SnCa2Te3 (Immm) / LDA / electron effective mass: 0.13 electron masses
chalcopyrite cadmium silicon diarsenide, niobium substituting for cadmium (Nb_Cd), 1 out of 10 / PBEsol / net spin moment of the cell: 1.074 μB / largest spin moment on one atom: 0.570 μB
beryllium telluride (BeTe) (R-3m), arsenic substituting for tellurium (As_Te), 1 out of 26 / LDA / calculated widest gap near the Fermi level: 1.688 eV / calculated gap between filled and empty levels: 0.000 eV; vs experiment: undoped BeTe (zinc blende, F-43m): band gap 2.8 eV (300 K, indirect, optical reflection)
Sn2MoNbS8 (Pmm2), antimony substituting for tin (Sb_Sn) (site 2 of 2), 1 out of 4 / rVV10 / substitution energy: 0.32 eV
InGa6N7 (R3), neutral N interstitial, 28-atom cell / HSE06 / calculated gap between filled and empty levels: 1.273 eV / net spin moment of the cell: 1 μB / largest spin moment on one atom: 0.309 μB
(110)-oriented Zn2PdHf surface (F-43m), film 6.7 angstroms in thickness / MS-PBEl / density of states within about 0.2 eV of the Fermi level: 0.643 states/eV per atom
RuMgAs (Pnma) / r²SCAN / density of states within about 0.4 eV of the Fermi level: 0.422 states/eV per atom
CuCo8 (I4/mmm) / v2-sregTM / density of states within about 0.4 eV of the Fermi level: 0.907 states/eV per atom / spin polarisation near the Fermi level: -68.22 % / largest spin moment on one atom: 1.766 μB
CuNi4Se8 (F-43m) / SevenNet-0 (machine-learned potential) / formation energy: -0.26 eV per atom
(110)-oriented Ru2Y4Mg3 surface (P2/m), film 3.4 angstroms in thickness / HSE06 / density of states within about 0.2 eV of the Fermi level: 0.603 states/eV per atom
(100)-oriented BiZnBaSb surface (I4/mmm), film 4.5 angstroms in thickness / HISS / calculated band gap: 0.85 eV
(010)-oriented VTa2O6 surface (C2/m), film 3.7 angstroms in thickness / r2SCAN+rVV10 / ionization energy: 3.75 eV
SnCu2Cl6, ultrathin sheet / r2SCAN+D3(BJ)-ATM / calculated widest gap near the Fermi level: 2.806 eV / calculated gap between filled and empty levels: 1.038 eV
SnGaIr2Sr (P4/nmm), neutral carbon in an interstitial position (C_i), 30 atoms/cell / PBEsol / density of states within about 0.4 eV of the Fermi level: 0.464 states/eV per atom
Sn4RhLa2 (Amm2) / PBEsol / volume: 26.0 Å³ per atom
(11-20)-oriented InNi2Co2Sb surface (P-6m2), film 4.2 angstroms in thickness / PBEsol (remark: not the ground state) / magnetic moment: 0.59 μB per atom
Ra2TeF2 (I4/mmm), As substituting for Te, 1 in 5 / HSE06 (remark: doubtful: the run may have ended in a false, metastable or unconverged electronic or spin state) / calculated widest gap near the Fermi level: 2.295 eV
Ba6Ag5Ga (C2/m), neutral Ag vacancy (site 3 of 3), 24-atom cell, from the pure elements / r²SCAN / formation energy: 0.43 eV
magnesium dicarbide (MgC2) (P42/mnm), (110)-oriented surface, film 8.3 angstroms in thickness / LDA (remark: doubtful: it includes the strain energy of another functional's geometry) / surface energy: 0.94 J/m²
Mn2InBiO6 (R3), magnesium substituting for manganese (Mg_Mn) (site 1 of 2), 1 out of 8 / HSE06 (remark: doubtful: it includes the strain energy of another functional's geometry) / substitution energy: -1.36 eV
SnGa3Co2 (Fmm2) / r²SCAN (remark: doubtful: the cell and its end members may not have kept one structure) / energy of mixing from CoSn2 and CoGa2 in the I4/mcm structure: 65.16 meV/atom
MgCa3O8 (R-3) / LDA (remark: doubtful: it includes the strain energy of another functional's geometry) / energy of mixing from MgO2 and CaO2 in the Pa-3 structure: 17.96 meV/atom
BeZnS2 (Cm), (010) surface, 7.2 Å film / HSE06 / calculated band gap: 4.21 eV
2H delafossite CuYO2, phosphorus substituting for copper (P_Cu), 1 out of 8 / PBEsol / net spin moment of the cell: 2 μB / largest spin moment on one atom: 0.452 μB
Nb7Ta5 (Cmmm), neutral missing tantalum atom (V_Ta) (site 1 of 3), 24 atoms/cell / PBEsol / density of states within about 0.4 eV of the Fermi level: 1.313 states/eV per atom
Cd7SSe2Te4 (Cm), neutral missing cadmium atom (V_Cd) (site 3 of 7), 28 atoms/cell / PBEsol / calculated widest gap near the Fermi level: 0.443 eV / calculated gap between filled and empty levels: 0.000 eV
HfTa2MoC4 (C2/m) / PET-OMAD-S (machine-learned potential) / bulk modulus: 285 GPa
Cr3WHf2 (R-3m) / MACE-MPA-0 (machine-learned potential) / formation energy: -0.12 eV per atom
Ta4Pt5Ge5 (P1), Bi substituting for Ge (9-fold site), 1 in 10 / AM05 (remark: doubtful: it includes the strain energy of another functional's geometry) / substitution energy: 2.04 eV
Ag2ScSb (P4/mmm), niobium substituting for scandium (Nb_Sc), 1 out of 8 / r²SCAN / lattice constant a: 4.101 Å / lattice constant c: 4.758 Å / mean distance from the doped site to its 12 nearest neighbours: 3.040 Å / change in volume per atom: -1.255 %
Li2BeSiSe4 (I-4) / PET-OMat-S (machine-learned potential) / shear modulus (Hill average): 20.19 GPa / Young's modulus (Hill average): 51.88 GPa / elastic constant C11: 63.27 GPa / elastic constant C12: 22.21 GPa / elastic constant C13: 34.50 GPa / elastic constant C33: 52.93 GPa
(001)-oriented Rh2W surface (I41/amd), film 22.9 angstroms in thickness / HSE06 (remark: doubtful: it includes the strain energy of another functional's geometry) / surface energy: 3.47 J/m²